| Compound | Space group | System | Theory | Remark | As 3d core-level shift relative to the perfect crystal [eV] |
|---|---|---|---|---|---|
| CuAu-I ordered InGaAs2 | P-4m2 | Be on Ga's site next to a vacancy of As, In and Ga in alternate (001) planes (the real alloy is mostly random), charge +2, atom: As with 1 Be at 2.21 Å, 1 Ga at 2.48 Å and 2 In at 2.62 Å, 2.2 Å from the defect | PBEsol ΔSCF on r2SCAN geometries | such values missed their lab check; one k-point can split like atoms by about 0.3 eV | 0.19 |